C4HfTa4V (R-3m, rhombohedral), neutral Vac_Ta (site 1 of 2), calculated in a cell of 40 atoms by PBEsol → electronic density of states near the Fermi level (within about 0.4 eV) 0.376 states/eV per atom
Fe2Na2OSe2 (I4/mmm, tetragonal), neutral V_Se, calculated in a cell of 35 atoms by PBEsol → electronic density of states near the Fermi level (within about 0.4 eV) 0.533 states/eV per atom, spin polarisation of the electronic states near the Fermi level -53.32 %, M_tot per cell 37.25 Bohr magnetons, maximum spin magnetic moment on a single atom 3.171 Bohr magnetons
Hf5Sb4 (I4/m) by HSE06 → electronic density of states near the Fermi level (within about 0.4 eV) 0.671 states/eV per atom
C7Nb3Ta2Ti2 (Cm, monoclinic), neutral V_C (site 3 of 7), calculated in a cell of 42 atoms by LDA → electronic density of states near the Fermi level (within about 0.4 eV) 0.334 states/eV per atom
CrB-type YSi (Cmcm), Pt substituting for Y, 6.25% Pt by r2SCAN+SOC → electronic density of states near the Fermi level (within about 0.4 eV) 0.490 states/eV per atom
CoCr15Mo4Sc4 (R3m, rhombohedral) by r2SCAN → electronic density of states near the Fermi level (within about 0.4 eV) 0.863 states/eV per atom
NiBiSe (P213) by HSE06 → electronic density of states near the Fermi level (within about 0.4 eV) 0.381 states/eV per atom
CHf4N (I4_1md, tetragonal), P_N, on 1 of 6 sublattice sites by PBEsol → electronic density of states near the Fermi level (within about 0.4 eV) 0.485 states/eV per atom
TlAuSe (C2/m), As substituting for Se, 1 in 12 by r2SCAN (remark: doubtful: the average over energy may be far from the value at the Fermi level itself, and can even change the other way) → electronic density of states near the Fermi level (within about 0.4 eV) 0.141 states/eV per atom
FePt3Ni2 (Cmmm), neutral Ni vacancy (site 2 of 3), 36-atom cell by PBEsol → electronic density of states near the Fermi level (within about 0.4 eV) 1.250 states/eV per atom, spin polarisation of the electronic states near the Fermi level -29.01 %, M_tot per cell 31.41 Bohr magnetons, maximum spin magnetic moment on a single atom 3.060 Bohr magnetons
Hf2Ta2WC5 (R-3m), neutral C vacancy (next to 3 Ta and 3 W), 40-atom cell by r2SCAN+SOC → electronic density of states near the Fermi level (within about 0.4 eV) 0.258 states/eV per atom
PtCoO2 (R-3m), Ga substituting for Pt, 1 in 7 by r2SCAN (remark: doubtful) → electronic density of states near the Fermi level (within about 0.4 eV) 0.184 states/eV per atom
Al5Mo (P6_322, hexagonal), Li_Al (site 2 of 3), 10% Li substitution by v2-sregTM → electronic density of states near the Fermi level (within about 0.4 eV) 0.506 states/eV per atom
AlCuMg3PdY3 (P3, trigonal), neutral Al_Y, calculated in a cell of 27 atoms by HSE06 → electronic density of states near the Fermi level (within about 0.4 eV) 0.537 states/eV per atom
L12 ZrAl3 (Pm-3m) by MS2 → electronic density of states near the Fermi level (within about 0.4 eV) 0.421 states/eV per atom
TiPd2 (I4/mmm), Cd substituting for Ti, 1 in 9 by MS-PBEl → electronic density of states near the Fermi level (within about 0.4 eV) 0.601 states/eV per atom